First-principles data

gaseous Ga(NEtMe)2, name: bis(ethylmethylamido)gallium by binary-encounter-Bethe (BEB) theory on Hartree-Fock orbitals with an ωB97M-V threshold (remark: not checked against measurements) -> electron-impact ionisation rate coefficient for Maxwellian electrons at kT = 2 eV 8.7e-16 m³/s, electron-impact ionisation rate coefficient for Maxwellian electrons at kT = 3 eV 5.5e-15 m³/s, electron-impact ionisation rate coefficient for Maxwellian electrons at kT = 5 eV 3.2e-14 m³/s, electron-impact ionisation rate coefficient for Maxwellian electrons at kT = 10 eV 1.6e-13 m³/s